Q: What does PBEsol give for a neutral Al-on-Au antisite in HfAuAl in F-43m (48-atom cell, from the pure elements)?
A: The E_form is 2.78 eV.

Q: What does r²SCAN give for a neutral scandium vacancy defect (8-fold site) in Sc3Rh4Ga in R-3m (relative to the pure elements, supercell of 32 atoms)?
A: The E_form is 3.63 eV.

Task: estimate the AM05 result for neutral yttrium on the scandium site (site 2 of 2) in YSc3Al2N6 in P2/m (relative to the pure elements, supercell of 24 atoms) (remark: doubtful: it includes the strain energy of another functional's geometry).
Answer: E_form 0.52 eV

Task: estimate the HSE06 result for a neutral gold vacancy defect (site 7 of 7) in SrPtAu11 in P-1 (relative to the pure elements, supercell of 26 atoms) (remark: doubtful: it includes the strain energy of another functional's geometry).
Answer: E_form 0.41 eV

Q: What does PET-OMat-S (machine-learned potential) give for a neutral As vacancy (next to 1 B) in AlB6P5As2 in Cm (42-atom cell, from the pure elements)?
A: The E_form is -1.14 eV.

Q: What does HSE06 give for a neutral zirconium vacancy defect in Zr2PdNiCu2Ga2 in P-4m2 (relative to the pure elements, supercell of 32 atoms) (remark: doubtful: it includes the strain energy of another functional's geometry)?
A: The E_form is 0.98 eV.

Q: What does r²SCAN give for a neutral Pt vacancy (site 5 of 7) in Pt11Al5 in P2/m (32-atom cell, Pt-rich)?
A: The E_form is 1.80 eV.

Task: estimate the MACE-MPA-0 (machine-learned potential) result for a neutral oxygen vacancy defect (site 2 of 8) in MgGeNb2O8 in Cm (relative to the pure elements, supercell of 36 atoms).
Answer: E_form 4.84 eV

Q: What does HSE06 give for a neutral iron vacancy defect (site 1 of 2) in Tl2Fe3S4 in C2/m (relative to the pure elements, supercell of 36 atoms) (remark: doubtful: it includes the strain energy of another functional's geometry)?
A: The E_form is -20.49 eV.

Q: What does PET-OMAD-S (machine-learned potential) give for neutral lanthanum on the gallium site in La2Ir3Ga in R-3m (relative to the pure elements, supercell of 24 atoms)?
A: The E_form is 1.86 eV.

Q: What does r²SCAN give for neutral copper on the aluminum site (9-fold site) in PtCu2Al2 in P3m1 (relative to the pure elements, supercell of 30 atoms)?
A: The E_form is 1.23 eV.

Q: What does HSE06 give for a neutral oxygen vacancy defect (site 3 of 5) in silver bismuth tungstate in C2/m (relative to the pure elements, supercell of 24 atoms) (remark: doubtful: it includes the strain energy of another functional's geometry)?
A: The E_form is 4.43 eV.